ruthenium metal (P63/mmc), Ti on one Ru site paired with F displaced from the center of a second, vacant Ru site, 96-site supercell, 3.58 Å apart, on lattice sites 4.27 Å apart, sharing 3 host neighbours, F beside 3 Ru; RPBE on rescaled r²SCAN geometries (remark: the same calculation in r2SCAN missed its lab check on indium's pairs in Cu and Ag; may include binding to the vacancy beside F; the interaction reaches far, so further shells and periodic images may matter); binding energy Eb (positive values indicate an attractive interaction): -0.160 eV
cubic Mo (Im-3m), Ni_Mo + C_i defect complex, supercell of 108 sites, pair distance 1.96 Å, 4 shared host neighbours, C with 4 neighbouring Mo; DFT-r2SCAN (remark: not checked against measurements; the interaction reaches far, so further shells and periodic images may matter); binding energy Eb (positive values indicate an attractive interaction): 0.085 eV
cubic Cu (Fm-3m), interstitial O paired with V substituting for Cu, 108 atoms in the defect-free supercell; PBEsol on rescaled r²SCAN geometries (remark: not checked against measurements); maximum binding energy among the configurations examined (attraction positive): 1.163 eV
orthorhombic NiSi (Pnma), N_Ni–N_Ni pair (both N atoms off-center), MnP prototype, supercell of 96 sites, d = 2.60 Å, d_site = 2.65 Å, no host neighbours in common, one N next to 3 Si, the other next to 3 Si and 1 Ni; PBEsol on rescaled r²SCAN geometries (remark: not checked against measurements; may include binding to the vacancy beside N; the interaction reaches far, so further shells and periodic images may matter); binding energy Eb (positive values indicate an attractive interaction): 1.554 eV
isolated Cr adatom on free-standing 1H-phase monolayer MoS2 with one S vacancy in the top surface, strained biaxially by +6% (tensile); HSE06+rVV10 on r²SCAN+rVV10 geometries (remark: the same calculation in r2SCAN+rVV10 missed its lab check); depth of the deepest binding site below the free-atom energy (positive if bound): 3.00 eV; energy at the penetration transition state, referenced to the free atom: -2.16 eV; most favourable site energy, adatom on the perfect sheet taken as zero: -0.70 eV; relative energy of the pass-through transition state (zero: adatom on pristine sheet): 0.15 eV
Al (Fm-3m), Co-N pair (Co on Al's site and interstitial N), 108-site supercell; DFT-r2SCAN (remark: not checked against measurements; may not be converged with the k-mesh); maximum binding energy among the configurations examined (attraction positive): 0.022 eV
Co (Fm-3m), Mn-H pair (Mn on Co's site and interstitial H), 108-site supercell, 3.95 Å apart, sharing 1 host neighbour, H beside 6 Co; PBEsol on rescaled r²SCAN geometries (remark: not checked against measurements); binding energy Eb (positive values indicate an attractive interaction): -0.003 eV
lone strontium atom on a free-standing one-layer 1T-TiS2 membrane with one missing S atom in the top face; RPBE on r²SCAN+rVV10 geometries (remark: the same calculation in r2SCAN+rVV10 missed its lab check); depth of the deepest binding site below the free-atom energy (positive if bound): 3.77 eV; energy at the penetration transition state, referenced to the free atom: -0.60 eV; most favourable site energy, adatom on the perfect sheet taken as zero: 0.27 eV; relative energy of the pass-through transition state (zero: adatom on pristine sheet): 3.43 eV
lone calcium atom on a free-standing one-layer 1T-SnS2 membrane with one missing S atom in the top face; RPBE on r²SCAN+rVV10 geometries (remark: the same calculation in r2SCAN+rVV10 missed its lab check; a lower state that displaces an atom of the sheet isn't counted); depth of the deepest binding site below the free-atom energy (positive if bound): 3.97 eV; most favourable site energy, adatom on the perfect sheet taken as zero: -0.67 eV
one Cs atom on free-standing monolayer 1T-ZrS2 with two S vacancies, one in each face and as close as they can be; RPBE on r²SCAN+rVV10 geometries (remark: the same calculation in r2SCAN+rVV10 missed its lab check; the empty opening is metastable); depth of the deepest binding site below the free-atom energy (positive if bound): 2.32 eV; energy at the penetration transition state, referenced to the free atom: 0.68 eV; most favourable site energy, adatom on the perfect sheet taken as zero: 0.35 eV; relative energy of the pass-through transition state (zero: adatom on pristine sheet): 3.35 eV
Rh (Fm-3m), Ti-H pair (Ti on Rh's site and interstitial H), 108-site supercell; RPBE on rescaled r²SCAN geometries (remark: not checked against measurements); maximum binding energy among the configurations examined (attraction positive): 0.042 eV
one P atom on free-standing monolayer h-BN with a four-atom hole (one N and its three neighbours); HSE06-D3(BJ) on r²SCAN+rVV10 geometries (remark: barely checked against measurements); energy released on binding the free atom at its most stable site: 8.59 eV
cubic Nb (Im-3m), Ta_Nb + O_i defect complex, supercell of 108 sites, pair distance 5.07 Å, 1 shared host neighbour, O with 6 neighbouring Nb; PBEsol on rescaled r²SCAN geometries (remark: not checked against measurements); binding energy Eb (positive values indicate an attractive interaction): 0.051 eV
lone Pb adatom on a suspended 1H-MoS2 sheet, one layer thick, with a 21.8° tilt boundary of pentagons and heptagons with Mo-Mo bonds; RPBE on r²SCAN+rVV10 geometries (remark: the same calculation in r2SCAN+rVV10 missed its lab check); depth of the deepest binding site below the free-atom energy (positive if bound): 2.52 eV; energy at the penetration transition state, referenced to the free atom: 2.29 eV; most favourable site energy, adatom on the perfect sheet taken as zero: -1.93 eV; relative energy of the pass-through transition state (zero: adatom on pristine sheet): 2.89 eV
single Zr atom on freestanding pristine monolayer GaSe; RPBE on r²SCAN+rVV10 geometries (remark: the same calculation in r2SCAN+rVV10 missed its lab check; may not be converged; the atom pulls one of the sheet's from its place); depth of the deepest binding site below the free-atom energy (positive if bound): 4.75 eV; energy at the penetration transition state, referenced to the free atom: -2.09 eV
tetragonal CuAl2 (I4/mcm), Mn_Cu + H_i defect complex, θ-phase, 96 lattice sites per supercell, pair distance 4.38 Å, sharing no host neighbours, H sitting next to 2 Al atoms; PBEsol on rescaled r²SCAN geometries (remark: not checked against measurements; the functionals find different magnetic states); binding energy Eb (positive values indicate an attractive interaction): -0.008 eV
one Cs atom on free-standing monolayer 1H-WS2 with two neighbouring S vacancies in the upper face; r²SCAN+rVV10 (remark: this method missed its lab check); depth of the deepest binding site below the free-atom energy (positive if bound): 2.97 eV; energy at the penetration transition state, referenced to the free atom: 10.43 eV; energy relative to bulk Cs at its deepest site: -2.20 eV; ETS for penetration vs. bulk Cs: 11.21 eV; most favourable site energy, adatom on the perfect sheet taken as zero: -1.28 eV; relative energy of the pass-through transition state (zero: adatom on pristine sheet): 12.13 eV
one strontium atom on an unsupported, defect-free monolayer of 1T-SnS2; rev-vdW-DF2 on r²SCAN+rVV10 geometries (remark: the same calculation in r2SCAN+rVV10 missed its lab check; may not be converged; at its deepest site an atom of Sn is displaced; a lower state that displaces an atom of the sheet isn't counted); depth of the deepest binding site below the free-atom energy (positive if bound): 3.67 eV
one Se atom on free-standing graphene with a four-atom hole (one C and its three neighbours); RPBE-D3(0) on r²SCAN+rVV10 geometries (remark: barely checked against measurements; a lower site may be missing); energy released on binding the free atom at its most stable site: 2.89 eV
V adatom on free-standing O-doped 1H-TaS2 monolayer (one upper-face S replaced by O); rev-vdW-DF2 (remark: the same calculation in r2SCAN+rVV10 missed its lab check); depth of the deepest binding site below the free-atom energy (positive if bound): 5.72 eV; energy at the penetration transition state, referenced to the free atom: -3.01 eV; energy relative to bulk V at its deepest site: -0.15 eV; ETS for penetration vs. bulk V: 2.56 eV; most favourable site energy, adatom on the perfect sheet taken as zero: -0.25 eV; relative energy of the pass-through transition state (zero: adatom on pristine sheet): 2.46 eV
cubic RuAl (Pm-3m), Ti_Al + H_i defect complex, CsCl-type structure, 108-site supercell; DFT-r2SCAN (remark: not checked against measurements); maximum binding energy among the configurations examined (attraction positive): 0.149 eV
one Hf atom on free-standing 1H-MoS2 single layer with one column of S (upper and lower) substituted by O; rev-vdW-DF2 on r²SCAN+rVV10 geometries (remark: the same calculation in r2SCAN+rVV10 missed its lab check; the atom pulls one of the sheet's from its place); depth of the deepest binding site below the free-atom energy (positive if bound): 5.11 eV; energy at the penetration transition state, referenced to the free atom: -1.80 eV; most favourable site energy, adatom on the perfect sheet taken as zero: -2.50 eV; relative energy of the pass-through transition state (zero: adatom on pristine sheet): 0.81 eV
one scandium atom on an unsupported, defect-free monolayer of 1T-HfS2; rev-vdW-DF2 on r²SCAN+rVV10 geometries (remark: the same calculation in r2SCAN+rVV10 missed its lab check; may not be converged); depth of the deepest binding site below the free-atom energy (positive if bound): 4.41 eV; energy at the penetration transition state, referenced to the free atom: -1.44 eV